compound  case  method  remark  result
amorphous SiO2 with 4.1 OH/nm²  band of the O-H stretch of hydrogen-bonded OH bonded to Si (the highest in wavenumber of 3 such; one mode per cell) at the reacting site before the step O-H* + O-Hf(C5H5)(NMe2)2* → (O)2Hf(C5H5)(NMe2)* + HNMe2 (earlier: HfCp(NMe2)3 binds at O-H and loses NMe2 as HNMe2), cell area 1.5 nm²  r2SCAN+rVV10  not checked against measurements; one small patch, and a learned potential made the glass  IR band intensity per simulation cell (electric field along the surface normal) 37 km/mol
H-covered Si(001)-2×1  band of the scissor of BH2 bonded to Ge and Si (one mode per cell) at the reacting site after the step BH3(g) + H* → BH2* + H2(g) (at a surface Ge atom next to Si), 2.4 nm² cell  DFT-PBEsol  not checked against measurements; the product may have lower forms; rough, from few k-points  in-plane IR intensity per cell (x + y) 150 km/mol